Crystal; Space group; System; Theory; Remark; Result
sodium iron cobalt fluoride Na2FeCoF6; C2/m; neutral missing Na atom, 30-atom supercell; DFT-LDA; -; "total spin magnetic moment of the cell 22 μ_B; largest single-site spin moment (m_max) 3.825 μ_B"
In3AlGa2P5As; P1; -; DFT-LDA; doubtful: it includes the strain energy of another functional's geometry; formation energy referenced to the Cm phases of In3Ga3P5As and In3Al3P5As 0.938 meV per atom
Co3NiSi8; Pm-3m; neutral Ni-on-Co antisite, 24-atom cell; DFT (PBE); -; "avg. 1NN radial relaxation around the defect (+ outward, − inward) 0.027 angstrom; maximum atomic displacement in the host lattice 0.027 angstrom"
zirconium silicon sulfide (ZrSiS); Cmme; O incorporated on the S sublattice, +1.6% (110) epitaxial strain, dopant fraction 1/8; DFT (PBEsol); -; substitutional energy -0.73 eV
InGa5Te6; Cm; sheet, 1 layer; MACE-MPA-0 (machine-learned potential); doubtful: it includes the strain energy of another functional's geometry; enthalpy of formation -0.37 eV/atom
Al3GaP4; Cm; (010) surface, 7.7 Å film; PBE0@PBE; -; IP 6.60 eV
Sn5SiGe6; P31m; -; r2SCAN meta-GGA; -; "longitudinal sound velocity vl (polycrystalline) 4.526 km s⁻¹; isotropic aggregate VS 2.692 km s⁻¹; θD from elastic constants 294.6 K"
scandium indium aluminum nitride Sc3In2AlN6; P2/m; -; r2SCAN meta-GGA; -; "average distance from Sc to its 6 nearest neighbors 2.251 angstrom; average distance from In to its 6 nearest neighbors 2.307 angstrom"
Nb5Se2S2(001) slab; C2/m; film thickness 6.9 Å; DFT (PBEsol); -; WF 3.61 eV
ordered Zn0.5Hg0.5S0.5Te0.375Se0.125; P3m1; -; DFT (PBE); -; average volume per atom 27.4 Å³/atom
Pt-Al compound Pt2Al3; P-3m1; (10-10) surface plane, film thickness 7.3 Å; DFT-LDA; -; mean density of states in a window of roughly ±0.2 eV centred on EF 0.264 states/eV per atom
orthorhombic nickel monosilicide(001) slab; Pnma; film thickness 11.3 Å; r2SCAN meta-GGA; -; surface formation energy 2.10 J/m²
lithium lutetium bismuth sulfide Li2LuBiS4; C2/m; (010) surface plane, film thickness 7.7 Å; DFT (PBEsol); -; electron affinity χ 3.09 eV
Au-Cu-Sn compound AuCuSn2; P-6m2; (11-20) surface plane, film thickness 6.5 Å; DFT (PBE); -; mean density of states in a window of roughly ±0.2 eV centred on EF 0.455 states/eV per atom
ordered Ga0.2Al0.8P(100) slab; I-4; film thickness 17.3 Å; HSE06@PBE; -; IP 5.98 eV
W2S3Se; P-6m2; Cl substituting for Se, 25% Cl; DFT (PBE); doubtful; "total spin magnetic moment of the cell 0.185 μ_B; largest single-site spin moment (m_max) 0.157 μ_B"